DFT results

[PET-OMAD-S (machine-learned potential)] Zn3Hg3Se5Te (P3m1) (remark: without LO-TO splitting): highest phonon wavenumber at q = 0 (without LO–TO splitting) = 223 cm-1
[r2SCAN+D3(BJ)-ATM] SrNbNO2 (P4mm), shear strain of +4.5% between the [100] and [001] directions (remark: without LO-TO splitting): highest phonon wavenumber at q = 0 (without LO–TO splitting) = 822 cm-1
[DFT (r2SCAN)] Cd2GeSiBi4 (I-4), under 3 GPa (remark: without LO-TO splitting): highest phonon wavenumber at q = 0 (without LO–TO splitting) = 313 cm-1
[DFT (PBEsol)] NiAu4In (P4/mmm), in the unit cell of NiAu4Ag (remark: without LO-TO splitting): highest phonon wavenumber at q = 0 (without LO–TO splitting) = 233 cm-1
[hybrid DFT (HSE06)] PtPd6Ag (Fm-3m) (remark: without LO-TO splitting): highest phonon wavenumber at q = 0 (without LO–TO splitting) = 228 cm-1
[DFT (PBEsol)] BaBiAsO6 (P312) (remark: without LO-TO splitting): highest phonon wavenumber at q = 0 (without LO–TO splitting) = 637 cm-1
[DFT (PBEsol)] Ag3Cd (Pm-3m), in the unit cell of Ag3In (remark: without LO-TO splitting): highest phonon wavenumber at q = 0 (without LO–TO splitting) = 153 cm-1
[PET-OMat-S (machine-learned potential)] Cu2In (Fd-3m) (remark: without LO-TO splitting): highest phonon wavenumber at q = 0 (without LO–TO splitting) = 287 cm-1
[hybrid DFT (HSE06)] ZrHfNiSi3 (Amm2) (remark: without LO-TO splitting): highest phonon wavenumber at q = 0 (without LO–TO splitting) = 378 cm-1
[MACE-MPA-0 (machine-learned potential)] IrCu3Ag2 (P-3m1) (remark: without LO-TO splitting): highest phonon wavenumber at q = 0 (without LO–TO splitting) = 194 cm-1
[DFT (PBEsol)] La3TaO7 (C2221) (remark: without LO-TO splitting): highest phonon wavenumber at q = 0 (without LO–TO splitting) = 807 cm-1
[PET-OMAD-S (machine-learned potential)] Sc6PtAl2 (P-62m) (remark: without LO-TO splitting): highest phonon wavenumber at q = 0 (without LO–TO splitting) = 280 cm-1
[DFT (r2SCAN)] BaRuAs (P4/nmm), in the unit cell of BaRuP (remark: without LO-TO splitting): highest phonon wavenumber at q = 0 (without LO–TO splitting) = 279 cm-1
[r2SCAN+D3(BJ)] SnSSe (P-3m1) (remark: without LO-TO splitting): highest phonon wavenumber at q = 0 (without LO–TO splitting) = 333 cm-1
[r2SCAN+D3(BJ)] Cu2TeBr6 (R-3), uniaxially strained by +1.2% along [1-100] (remark: without LO-TO splitting): highest phonon wavenumber at q = 0 (without LO–TO splitting) = 206 cm-1
[PET-MAD-S 1.6 (machine-learned potential)] SrCuSbF (P4/nmm) (remark: without LO-TO splitting): highest phonon wavenumber at q = 0 (without LO–TO splitting) = 301 cm-1
[DFT (r2SCAN)] Ga2AlN2Sb (P3m1) (remark: without LO-TO splitting): highest phonon wavenumber at q = 0 (without LO–TO splitting) = 742 cm-1
[HISS] K2AgRhH6 (P-3m1), in the unit cell of Rb2AgRhH6 (remark: without LO-TO splitting): highest phonon wavenumber at q = 0 (without LO–TO splitting) = 1880 cm-1
[PET-OMAD-S (machine-learned potential)] Ca4Zn (I4/mmm) (remark: without LO-TO splitting): highest phonon wavenumber at q = 0 (without LO–TO splitting) = 172 cm-1
[DFT (r2SCAN)] Sr2Au2SSeF2 (P4mm) (remark: without LO-TO splitting): highest phonon wavenumber at q = 0 (without LO–TO splitting) = 299 cm-1
[DFT (PBEsol)] Tl2LiIrCl6 (I4/m) (remark: without LO-TO splitting): highest phonon wavenumber at q = 0 (without LO–TO splitting) = 336 cm-1
[PET-OMAD-S (machine-learned potential)] Cd2Zn3S2Se3 (R3m) (remark: without LO-TO splitting): highest phonon wavenumber at q = 0 (without LO–TO splitting) = 321 cm-1
[DFT (PBEsol)] CsK2OCl (P4/mbm), in the unit cell of RbK2OCl (remark: without LO-TO splitting): highest phonon wavenumber at q = 0 (without LO–TO splitting) = 265 cm-1
[DFT (PBEsol)] YTaN2 (P63/mmc) (remark: without LO-TO splitting): highest phonon wavenumber at q = 0 (without LO–TO splitting) = 660 cm-1
[rVV10] Al4S4BrClI2 (P1) (remark: without LO-TO splitting): highest phonon wavenumber at q = 0 (without LO–TO splitting) = 519 cm-1
[DFT (PBEsol)] Nb3IrNi2 (P4/mmm), on the lattice of Nb3IrPt2 (remark: without LO-TO splitting): highest phonon wavenumber at q = 0 (without LO–TO splitting) = 180 cm-1
[SevenNet-0 (machine-learned potential)] MnCo4Ga3 (R-3m), -3.6% biaxial strain in the (0001) plane (remark: without LO-TO splitting): highest phonon wavenumber at q = 0 (without LO–TO splitting) = 258 cm-1
[hybrid DFT (HSE06)] Ag2Ga2SeSTe2 (C2), under biaxial strain of +0.5% in the (001) plane (remark: without LO-TO splitting): highest phonon wavenumber at q = 0 (without LO–TO splitting) = 320 cm-1
[DFT (r2SCAN)] B3NP2 (Imm2) (remark: without LO-TO splitting): highest phonon wavenumber at q = 0 (without LO–TO splitting) = 958 cm-1
[DFT (PBEsol)] CdN6 (C2), uniaxially strained by -2.4% along [100] (remark: without LO-TO splitting): highest phonon wavenumber at q = 0 (without LO–TO splitting) = 2173 cm-1
[DFT (PBEsol)] MgYAuGa (F-43m), uniaxially strained by -1% along [110] (remark: without LO-TO splitting): highest phonon wavenumber at q = 0 (without LO–TO splitting) = 223 cm-1
[HISS] SrMn2As2 (P-3m1), in the unit cell of SrMn2P2 (remark: doubtful: it relaxed to a cell whose proportions differ from the given one's by over 8%; without LO-TO splitting): highest phonon wavenumber at q = 0 (without LO–TO splitting) = 231 cm-1